Calculated properties

Task: estimate the DFT (r2SCAN) result for the (114) facet of Ca3Ga2Ge3 in #62.
Answer: surface energy σ 0.85 J/m2

Q: What does band alignment (HSE06, as a correction to r2SCAN+rVV10) give for the (001) facet of stannite Cu2CdSiTe4?
A: The CBM energy above the H⁺/H₂ level at pH 7 (HSE06) is 0.38 eV, the HSE06 driving force for water oxidation at pH 7 is -0.32 eV and the minimum HSE06 band-edge margin of the lowest-energy surface for straddling the water redox potentials at neutral pH is -0.32 eV.

Q: What does r2SCAN+rVV10 give for the (111) facet of Ag2HgSnTeSe3 in #8?
A: The surface energy σ is 0.40 J/m2.

Q: What does DFT (r2SCAN) give for an isolated Al impurity in V2FeB2 in #127?
A: The dilute heat of solution of Al is 0.17 eV, the aluminum solution energy E_sol at saturation is 1.00 eV and the Al solute misfit volume ΔV is 2.5 Å3.

Task: estimate the the study of a defect (r2SCAN, along one configuration coordinate) result for nitrogen on the oxygen site in moganite (SiO2).
Answer: HR factor of the defect 12.3 and RT width of the acceptor PL band 0.857 eV

Q: What does DFT (r2SCAN) give for NbFeSi2 in #55?
A: The density is 6.49 g/cm³, the E_compound − E_competing phases is 31 meV/atom, the cohesive energy is 5.59 eV per atom and the N(E_F) is 0.50 per eV per atom.

Task: estimate the DFT (r2SCAN) result for the (01-12) facet of CoPtO2 delafossite (NSP calculation).
Answer: surface energy σ 1.58 J/m2

Task: estimate the DFT (r2SCAN) result for the (10-10) facet of TlBiO3 in #161 (remark: from the mean of two faces 0.5 eV apart).
Answer: CBM depth below vacuum (semi-local functional) 4.09 eV and semi-local DFT ionization potential (IP) 6.11 eV